initially bare (10-10)-oriented GaN after a surface uptake of 1.0 × 10¹⁴ HF/cm², 0.99 nm² slab cell by r²SCAN+rVV10 (remark: from a provisional projection) → mean ICOHP of the intact N–Ga back bonds before modification, for surface N bonded to 1 H of the added atoms -7.05 eV, ICOHP_avg,after of retained N–Ga back bonds for surface N coordinated by 1 added H -5.59 eV
initially bare (110)-oriented GaAs after a surface uptake of 8.9 × 10¹⁴ HF/cm², 1.35 nm² slab cell by r²SCAN+rVV10 (remark: from a provisional projection) → mean ICOHP of the intact As–Ga back bonds before modification, for surface As bonded to 1 H of the added atoms -5.25 eV, ICOHP_avg,after of retained As–Ga back bonds for surface As coordinated by 1 added H -5.04 eV